| Formula | System | Theory | Remark | log10 of the upper-bound first-order rate constant (s⁻¹) in the high-pressure limit at 200 °C | log10 of the upper-bound first-order rate constant (s⁻¹) in the high-pressure limit at 300 °C | log10 of the upper-bound first-order rate constant (s⁻¹) in the high-pressure limit at 400 °C |
|---|---|---|---|---|---|---|
| gas-phase reaction Al(Me-amd)3 → Al(Me-amd)2 + Me-amd | Me-amd: N,N'-dimethylacetamidinato | a collision-limit estimate on PBE0-D3(BJ) | not checked against measurements | -27.6 | -19.0 | -13.0 |
| the gas-phase reaction In(guan) → In + guan | guan: N,N'-diisopropyl-2-dimethylamidoguanidinato | a collision-limit estimate on CCSD(T)//PBE0-D3(BJ) | not checked against measurements; spin-orbit coupling is treated only roughly; the program warned about an electronic state | -18.4 | -12.3 | -7.9 |